DFT results

A neutral Te vacancy (site 4 of 4) in a sheet of Ga6Te4SeS (60-atom cell) was studied in r²SCAN+D4 (remark: doubtful), where its electron affinity (EA) equals 4.30 eV. The (010) facet of La6SbBi5 [C2/m, No. 12] (13.9 Å film) was studied in HSE12s, where its WF equals 3.56 eV. Within r²SCAN, a neutral S vacancy (site 4 of 7) in TaW3S7Te [P1] (24-atom cell) is found to have a density of states N(E) averaged over approximately EF ± 0.4 eV of 0.164 states/eV per atom. Within PBEsol, a substitutional Al impurity (AlSi) (site 1 of 4) in Si [C2/m, No. 12] (2.08% Al) (remark: doubtful) is found to have a total spin magnetic moment of the cell of 0.172 Bohr magnetons and a highest spin moment of any atom of 0.014 Bohr magnetons. Within HSE12s, a (110)-oriented film of Ta3Ag2 (about 7 Å thick) is found to have a WF of 4.58 eV. Within MACE-MPA-0 (machine-learned potential), the (0001) facet of Mn2Bi3 [R-3c, No. 167] (8.7 Å film) is found to have a specific surface energy of 0.78 J m-2. A neutral Pd-on-Hf antisite (PdHf) in HfPdNiAl [P-3m1, No. 164] (32-atom cell, from the pure elements) was studied in LDA (remark: doubtful: it includes the strain energy of another functional's geometry), where its energy of formation equals 2.02 eV. Within MACE-MPA-0 (machine-learned potential), Fe replacing Ir (Fe_Ir) in V6IrNi [Pm-3, No. 200] (1 in 4) is found to have a substitution energy of 1.23 eV.